Calculated properties

* ordered Hf₀.₅Ti₀.₅WO₄ (space group Cmm2), Hf_W[0] defect (site 2 of 2), cell size N_atoms = 24: r²SCAN average outward displacement of the defect's nearest neighbors 0.088 Å, greatest distance moved by any host atom 0.201 Å
* Ga₃Mg (space group I4/mmm), V_Mg[0] defect, cell size N_atoms = 36: r²SCAN average outward displacement of the defect's nearest neighbors -0.117 Å, greatest distance moved by any host atom 0.220 Å
* Sr2MgZnBi4 (space group C2), neutral Zn-on-Mg antisite, 32-atom cell: r²SCAN average outward displacement of the defect's nearest neighbors -0.022 Å, greatest distance moved by any host atom 0.061 Å
* La₃MgO (space group Pm3̄m), Mg_La[0] defect, cell size N_atoms = 40: r²SCAN average outward displacement of the defect's nearest neighbors -0.092 Å, greatest distance moved by any host atom 0.092 Å
* Ga7AlP8 (space group Pm), neutral P vacancy (site 4 of 6), 32-atom cell: r²SCAN average outward displacement of the defect's nearest neighbors -0.176 Å, greatest distance moved by any host atom 0.301 Å
* HfIrNiRh (space group Pmmm), Rh_Ni[0] defect, cell size N_atoms = 32: r²SCAN average outward displacement of the defect's nearest neighbors 0.020 Å, greatest distance moved by any host atom 0.031 Å
* SRO (SrRuO₃) (space group C222₁), V_Sr[0] defect (10-fold site), cell size N_atoms = 40: r²SCAN average outward displacement of the defect's nearest neighbors 0.061 Å, greatest distance moved by any host atom 0.252 Å
* Mo₃TaTi₂ (space group P3m1), V_Mo[0] defect (next to 3 Mo, 3 Ta and 2 Ti), cell size N_atoms = 36: r²SCAN average outward displacement of the defect's nearest neighbors -0.081 Å, greatest distance moved by any host atom 0.217 Å
* As₃RbZn₄ (space group P4/mmm), V_As[0] defect (8-fold site), cell size N_atoms = 32: r²SCAN average outward displacement of the defect's nearest neighbors -0.256 Å, greatest distance moved by any host atom 0.281 Å
* Al₃FeSi₂Zr₃ (space group P31m), Fe_Zr[0] defect, cell size N_atoms = 27: r²SCAN (remark: doubtful) average outward displacement of the defect's nearest neighbors -0.022 Å, greatest distance moved by any host atom 0.094 Å
* Au₃Mn (space group Fmmm), V_Au[0] defect (site 2 of 3), cell size N_atoms = 32: GGA-PBEsol average outward displacement of the defect's nearest neighbors -0.058 Å, greatest distance moved by any host atom 0.083 Å
* Pt4SSe5Te2 (space group Pm), neutral S-on-Pt antisite (next to 4 Se and 2 Te), 24-atom cell: r²SCAN+D3(BJ) average outward displacement of the defect's nearest neighbors 0.092 Å, greatest distance moved by any host atom 0.132 Å